Computed values

[PBEsol ΔSCF on HSE06 geometries] Al0.25Ga0.75N coherently grown on (0001)-oriented GaN, Ga atom (bonded to 1 H at 1.84 Å and 4 N at 1.98 to 2.04 Å; bonded to the added H; 4.2 Å into the Al0.25Ga0.75N from the interface at the Ga face (0001) of GaN) at interstitial H (charge -1; 4.8 Å into the Al0.25Ga0.75N from the interface at the Ga face (0001) of GaN) in a stack (remark: atoms' shifts narrowly missed their lab check; one small model of the interface; the alloy is an ordered stand-in): Ga 2p binding energy shift with respect to the same atom without the defect = -0.67 eV, Ga 2p initial-state shift referenced to the same atom without the defect = -0.65 eV, final-state contribution to the Ga 2p core-level shift relative to the same atom without the defect = -0.02 eV
[LAK ΔSCF on r2SCAN geometries] amorphous In-Ga-O with In:Ga = 1:5, Ga atom (neighbours O at 1.80, 1.80, 1.82 and 1.90 Å; nearest metal Ga at 2.82 Å; 3.75 Å from the defect) at an O vacancy (charge +2; the missing O was bonded to 4 Ga; nearest metals Ga at 2.2 Å, Ga at 2.3 Å, Ga at 3.1 Å, Ga at 3.1 Å and Ga at 3.1 Å) (remark: not checked against measurements; a learned potential made the glass; includes a lasting rearrangement of the glass; without the cell's charged background, about 0.2 eV higher per unit of positive charge): ΔBE(Ga 2p) relative to the Ga mean in the defect-free film = -0.64 eV
[r2SCAN ΔSCF] amorphous In-Ga-Zn oxide (In:Ga:Zn = 2:1:2), nearest metal to an H on metal at an O vacancy holding one H (charge -1; with two electrons trapped on metals) (remark: not checked against measurements; a learned potential made the glass; without the cell's charged background, about 0.2 eV higher per unit of positive charge; most sites may ionize in a larger cell; some sites include a lasting rearrangement of the glass; most sites are probably less stable than at charge +1): mean Ga 2p core-level binding-energy shift over 7 Ga sites (relative to the Ga mean in the defect-free film) = 0.02 eV, Ga 2p binding energy minus its mean value in the defect-free film (minimum over 7 Ga sites) = -0.28 eV, ΔBE(Ga 2p) relative to the Ga mean in the defect-free film (max of 7 Ga sites) = 0.23 eV, mean Ga 2p binding-energy shift of the 4 sites coordinated by 3 O and 1 H, referenced to the mean for Ga in the defect-free film = 0.04 eV, mean Ga 2p binding-energy shift of the 3 sites coordinated by 4 O and 1 H, referenced to the mean for Ga in the defect-free film = -0.01 eV
[HSE06 ΔSCF on r2SCAN geometries] zinc-blende GaAs in F-43m, no. 216, Ga-site Bi, charge +2, atom: Ga with 4 As at 2.44 to 2.48 Å, 4.1 Å from the defect (remark: such values missed their lab check, which had only other elements; one k-point can split like atoms by about 0.3 eV): Ga 2p XPS chemical shift relative to the defect-free host = 0.52 eV
[PBEsol ΔSCF on r2SCAN geometries] zinc-blende GaP in F-43m, no. 216, Ga-site Zr, charge +1, atom: Ga with 4 P at 2.35 to 2.38 Å, 3.9 Å from the defect (remark: such values missed their lab check, which had only other elements; one k-point can split like atoms by about 0.3 eV): Ga 2p XPS chemical shift relative to the defect-free host = 0.31 eV
[PBEsol ΔSCF on r2SCAN geometries] wurtzite GaN, interstitial Rh atom, charge -1, atom: Ga with 2 N at 1.87 to 1.91 Å and 1 Rh at 2.16 Å, 2.2 Å from the defect (remark: such values missed their lab check, which had only other elements): Ga 2p XPS chemical shift relative to the defect-free host = -0.50 eV
[r2SCAN ΔSCF on HSE06 geometries] amorphous HfO2 on amorphous In3GaZn2O8, Ga atom (bonded to 1 H at 1.69 Å and 3 O at 1.79 to 1.85 Å; bonded to the added H; 1.0 Å into the amorphous In3GaZn2O8 from the interface) at an O vacancy with added 2 H (charge +2; 0.4 Å into the amorphous In3GaZn2O8 from the interface) in a stack (remark: atoms' shifts narrowly missed their lab check; one small model of the interface): Ga 2p binding energy shift with respect to the same atom without the defect = 0.94 eV
[r2SCAN ΔSCF] amorphous oxide with a metal composition of In:Ga:Zn = 1:4:1, Ga atom (neighbours O at 1.87, 1.88, 1.91, 1.94 and 2.30 Å; nearest metal Zn at 2.98 Å; 2.84 Å from the defect) at interstitial H (charge +1; as a hydroxyl; nearest metals Ga at 2.3 Å, In at 2.5 Å, In at 2.5 Å, Ga at 2.6 Å and Ga at 2.8 Å) (remark: not checked against measurements; a learned potential made the glass; without the cell's charged background, about 0.2 eV higher per unit of positive charge): ΔBE(Ga 2p) relative to the Ga mean in the defect-free film = 0.47 eV
[LAK ΔSCF on r2SCAN geometries] amorphous Ga-Zn-O with Ga:Zn = 2:1, Ga atom (with a share of the trapped electrons; neighbours O at 1.91, 1.93 and 1.96 Å; nearest metal Zn at 2.37 Å; 2.37 Å from the defect) at an O vacancy holding one H (charge -1; as H on metal; the missing O was bonded to 2 Ga and 1 Zn; nearest metals Zn at 1.8 Å, Ga at 1.8 Å, Ga at 2.4 Å, Ga at 3.0 Å and Ga at 3.2 Å) (remark: not checked against measurements; a learned potential made the glass; it may ionize in a larger cell; metals trap two of the electrons; without the cell's charged background, about 0.2 eV higher per unit of positive charge): ΔBE(Ga 2p) relative to the Ga mean in the defect-free film = -1.08 eV
[r2SCAN ΔSCF] amorphous oxide with a metal composition of In:Ga:Zn = 2:3:1, Ga atom (with a share of the trapped electrons; neighbours O at 1.84, 1.88 and 1.88 Å; nearest metal In at 2.51 Å; 3.6 Å from the defect) at interstitial H (charge -1; as a hydroxyl; nearest metals Zn at 2.3 Å, Zn at 2.4 Å, In at 2.6 Å, Ga at 2.6 Å and Ga at 2.7 Å) (remark: not checked against measurements; a learned potential made the glass; metals trap two of the electrons, and in HSE06 such forms are almost never as stable as charge +1; includes a lasting rearrangement of the glass; without the cell's charged background, about 0.2 eV higher per unit of positive charge): ΔBE(Ga 2p) relative to the Ga mean in the defect-free film = -0.73 eV
[PBEsol ΔSCF on HSE06 geometries] bilayer model 2 of a-SiO2 on top of a-InGaZnO4, Ga atom (bonded to 3 O at 1.82 to 1.89 Å and 1 N at 1.91 Å; bonded to the added N; 4.1 Å into the amorphous InGaZnO4 from the interface) at an O vacancy with added N (charge -1; 2.2 Å into the amorphous InGaZnO4 from the interface) in a stack (remark: atoms' shifts narrowly missed their lab check; one small model of the interface; includes a wider rearrangement of the stack): Ga 2p binding energy shift with respect to the same atom without the defect = -0.41 eV, Ga 2p initial-state shift referenced to the same atom without the defect = -0.22 eV, final-state contribution to the Ga 2p core-level shift relative to the same atom without the defect = -0.19 eV
[r2SCAN ΔSCF on HSE06 geometries] GaN/SiO2 heterostructure formed on the polar surfaces of GaN, Ga atom (bonded to 2 O at 1.83 to 2.06 Å and 2 N at 1.90 Å; 2.0 Å from the defect's centre; 0.8 Å into the GaN from the interface at the Ga face (0001) of GaN) at an N vacancy (charge +3; 1.3 Å into the GaN from the interface at the Ga face (0001) of GaN) in a stack (remark: atoms' shifts narrowly missed their lab check; one small model of the interface; includes a wider rearrangement of the stack; atoms move off their sites; not converged with the cell's size): Ga 2p binding energy shift with respect to the same atom without the defect = 2.07 eV